P212121 BaSiO3(001) on F-43m GaP(100); r2SCAN+rVV10; interfacial work of separation: 0.908 J/m²; smallest cross-interface atomic separation: 1.92 Å; interface dipole barrier: -2.41 eV
titanium trialuminide (112)/HoHg(110); r2SCAN+rVV10; interfacial work of separation: 2.36 J/m²; smallest cross-interface atomic separation: 2.72 Å; work function of TiAl3 minus that of HoHg: 0.362 eV